The (001) facet of RuIn$_3$ (space group No. 136) (7.2 Å film) was studied in r2SCAN, where its mean distance to the nearest neighbour equals 2.675 Å, its distance between the film's outermost nuclei equals 6.889 Å and its shortest distance between two atoms equals 2.615 Å.

Within PBEsol, the (10$\bar{1}$1) facet of PdIr (space group No. 166) (9.4 Å film) is found to have a mean distance to the nearest neighbour of 2.645 Å, a distance between the film's outermost nuclei of 8.756 Å and a shortest distance between two atoms of 2.592 Å.

The (100) facet of YRu$_2$Si$_2$ (space group No. 139) (4.1 Å film) was studied in PBEsol, where its mean distance to the nearest neighbour equals 2.461 Å, its distance between the film's outermost nuclei equals 2.211 Å and its shortest distance between two atoms equals 2.343 Å.

Within PBEsol, the (100) facet of AgCoAl (space group No. 107) (7.2 Å film) is found to have a mean distance to the nearest neighbour of 2.438 Å, a distance between the film's outermost nuclei of 5.831 Å and a shortest distance between two atoms of 2.297 Å.

Within PBEsol, the (11$\bar{2}$0) facet of ZnSiN$_2$ (zinc silicon nitride) (space group No. 166) (8.5 Å film) is found to have a mean distance to the nearest neighbour of 1.847 Å, a distance between the film's outermost nuclei of 7.764 Å and a shortest distance between two atoms of 1.735 Å.

A sheet of In2SeS (space group R3m) (2 layers) was studied in PBE+D3(BJ), where its mean distance to the nearest neighbour equals 2.599 Å, its height between the outermost atoms equals 13.48 Å and its mean spacing of the layers equals 8.207 Å.

Within PBEsol, the (010) facet of HfZrO$_4$ (hafnium zirconate) (space group No. 7) (10.1 Å film) is found to have a mean distance to the nearest neighbour of 2.053 Å, a distance between the film's outermost nuclei of 9.268 Å and a shortest distance between two atoms of 1.955 Å.

The (010) facet of HfTiO$_4$ (hafnium titanate) (space group No. 18) (10.2 Å film) was studied in PBEsol, where its mean distance to the nearest neighbour equals 1.890 Å, its distance between the film's outermost nuclei equals 9.287 Å and its shortest distance between two atoms equals 1.796 Å.

Within PBE, the (100) facet of YPt$_2$Ga$_2$ (space group No. 139) (4.1 Å film) is found to have a mean distance to the nearest neighbour of 2.525 Å, a distance between the film's outermost nuclei of 3.341 Å and a shortest distance between two atoms of 2.470 Å.

A sheet of BiSbSTe2 was studied in PBE, where its mean distance to the nearest neighbour equals 2.921 Å, its height between the outermost atoms equals 7.272 Å, its lattice constant a equals 4.247 Å, its lattice constant b equals 7.361 Å and its mean distance from S to its 3 nearest neighbours equals 2.756 Å.

Within PBEsol, the (100) facet of Co$_2$Pt$_3$Ni (space group No. 12) (6.5 Å film) is found to have a mean distance to the nearest neighbour of 2.561 Å, a distance between the film's outermost nuclei of 4.370 Å and a shortest distance between two atoms of 2.543 Å.

Within PBEsol, the (100) facet of MgCdF$_4$ (space group No. 65) (13.9 Å film) is found to have a mean distance to the nearest neighbour of 2.028 Å, a distance between the film's outermost nuclei of 13.60 Å and a shortest distance between two atoms of 1.920 Å.

The (100) facet of Fe$_5$Ni$_2$ (space group No. 12) (8.2 Å film) was studied in PBEsol, where its mean distance to the nearest neighbour equals 2.390 Å, its distance between the film's outermost nuclei equals 7.200 Å and its shortest distance between two atoms equals 2.338 Å.

The (10$\bar{1}$0) facet of Mg$_2$ZnO$_3$ (space group No. 164) (10.4 Å film) was studied in PBEsol, where its mean distance to the nearest neighbour equals 1.988 Å, its distance between the film's outermost nuclei equals 9.456 Å and its shortest distance between two atoms equals 1.873 Å.

The (11-20) surface of MgZnTe2 (space group P3m1) (4.5 Å film) was studied in PBE, where its mean distance to the nearest neighbour equals 2.655 Å, its distance between the film's outermost nuclei equals 2.838 Å and its shortest distance between two atoms equals 2.599 Å.

Within PBE, the (11$\bar{2}$0) facet of RbTlSnF$_6$ (space group No. 156) (9.3 Å film) is found to have a mean distance to the nearest neighbour of 2.182 Å, a distance between the film's outermost nuclei of 8.960 Å and a shortest distance between two atoms of 1.956 Å.

Within PBE, the (11$\bar{2}$0) facet of NbAl (space group No. 187) (8.8 Å film) is found to have a mean distance to the nearest neighbour of 2.775 Å, a distance between the film's outermost nuclei of 7.020 Å and a shortest distance between two atoms of 2.730 Å.

Within PBEsol, the (010) facet of In$_4$GaPAs$_4$ (space group No. 44) (6.3 Å film) is found to have a mean distance to the nearest neighbour of 2.563 Å, a distance between the film's outermost nuclei of 4.826 Å and a shortest distance between two atoms of 2.426 Å.

The (110) surface of TiTaSi4 (space group F222) (6.3 Å film) was studied in PBE, where its mean distance to the nearest neighbour equals 2.452 Å, its distance between the film's outermost nuclei equals 5.630 Å and its shortest distance between two atoms equals 2.381 Å.

Within rev-vdW-DF2, an ultrathin sheet of AlB$_5$N$_6$ (space group No. 8) (2 layers) is found to have a mean distance to the nearest neighbour of 1.489 Å, a height between the outermost atoms of 9.671 Å and a mean spacing of the layers of 6.438 Å.

The (11-20) surface of Hg2AsI (space group R3m) (9.0 Å film) was studied in PBEsol, where its mean distance to the nearest neighbour equals 2.588 Å, its distance between the film's outermost nuclei equals 7.241 Å and its shortest distance between two atoms equals 2.487 Å.

Within PBE+D3(BJ), an ultrathin sheet of Sb$_2$Se$_3$ (diantimony triselenide) (space group No. 62) (1 layer) is found to have a mean distance to the nearest neighbour of 2.716 Å, a height between the outermost atoms of 6.252 Å, a lattice constant a of 3.991 Å and a lattice constant b of 9.715 Å.

Within PBEsol, the (11-20) surface of TaSiC2 (space group P63mc) (4.8 Å film) is found to have a mean distance to the nearest neighbour of 1.877 Å, a distance between the film's outermost nuclei of 3.293 Å and a shortest distance between two atoms of 1.788 Å.

The (101) surface of BaSrCl4 (space group P4/mmm) (16.3 Å film) was studied in PBEsol, where its mean distance to the nearest neighbour equals 3.024 Å, its distance between the film's outermost nuclei equals 14.49 Å and its shortest distance between two atoms equals 2.972 Å.